Task: estimate the PBEsol+D3(BJ) result for the (100) surface of In5GaSb6 in C2 (20.5 Å film) (remark: doubtful: it includes the strain energy of another functional's geometry).
Answer: surface energy 0.70 J/m2

Task: estimate the PBEsol result for a substitutional Au dopant in gray antimony (Sb) (1 out of 32).
Answer: density of states within about 0.4 eV of the Fermi level 0.358 states/eV per atom

Task: estimate the HSE06 result for the (10-10) Ni$_5$Pd surface in P-3m1 (t$_{film}$ = 8.8 Å).
Answer: calculated band gap 0.00 eV

Task: estimate the PBEsol result for the (110) Ga$_3$FeSc$_4$ surface in P4/mmm (t$_{film}$ = 4.5 Å).
Answer: work function 3.39 eV

Q: What does r2SCAN+SOC give for Nb substituting for Al (site 1 of 2) in D022 TaAl3 in I4/mmm (1 in 27)?
A: The density of states within about 0.4 eV of the Fermi level is 0.242 states/eV per atom.

Task: estimate the vdW-DF2 result for Zn substituting for In in La6In2C in Fm-3m (1 in 8).
Answer: density of states within about 0.4 eV of the Fermi level 1.129 states/eV per atom

Q: What does HSE06 give for a neutral Rh-on-Ge antisite defect in Rh$_5$Ba$_2$Ge$_4$ in Fmmm (33-atom supercell, referenced to the pure elements) (remark: doubtful: it includes the strain energy of another functional's geometry)?
A: The defect formation energy is 2.03 eV.

Q: What does r2SCAN+D3(BJ)-ATM give for a Si-for-Ga substitution (site 1 of 2) in Al$_3$Ga$_4$P$_7$ in Imm2 (1 out of 8)?
A: The substitution energy is 1.60 eV.

Q: What does PBEsol give for the (101) ScBaAs surface in P4/nmm (t$_{film}$ = 11.9 Å)?
A: The density of states within about 0.2 eV of the Fermi level is 1.240 states/eV per atom.

Q: What does LDA give for a slab model of the (0001) surface of Ge$_3$N$_4$ (with a thickness of about 8 Å)?
A: The ionization energy is 6.28 eV.

Q: What does LDA give for a 2D slab of Ta$_5$Se$_2$ in I4/mmm (1 monolayer)?
A: The work function is 4.07 eV.

Q: What does PBEsol give for the (11-20) CuYSi surface in P-6m2 (t$_{film}$ = 16.3 Å)?
A: The density of states within about 0.2 eV of the Fermi level is 0.622 states/eV per atom.

Task: estimate the PBEsol result for Fe$_2$YBa$_3$O$_9$ in P-3m1.
Answer: density of states within about 0.4 eV of the Fermi level 0.309 states/eV per atom, spin polarisation near the Fermi level -57.96 % and largest spin moment on one atom 1.928 μB

Q: What does PET-OMat-S (machine-learned potential) give for PtPd$_2$Ti$_3$Ge$_2$Si in Amm2?
A: The shear modulus (Hill average) is 64.05 GPa, the Young's modulus (Hill average) is 169.2 GPa, the highest zone-centre vibration of the computed cell is 351.2 cm⁻¹, the energy of mixing from Ti3Pd3Ge2Si and Ti3Pt3Ge2Si in the P-62m structure is -4.332 meV/atom, the Poisson's ratio (Hill average) is 0.321 and the longitudinal speed of sound in a polycrystal is 5.312 km/s.

Task: estimate the SevenNet-0 (machine-learned potential) result for Sr4Zn4Bi3AsF4 in I4mm.
Answer: shear modulus (Hill average) 12.06 GPa, Young's modulus (Hill average) 33.27 GPa, highest zone-centre vibration of the computed cell 247.1 cm⁻¹, energy of mixing from SrZnBiF and SrZnAsF in the P4/nmm structure 6.154 meV/atom and Poisson's ratio (Hill average) 0.380

Q: What does MACE-MPA-0 (machine-learned potential) give for Co$_6$Si$_3$Ge in Cm?
A: The bulk modulus is 197 GPa.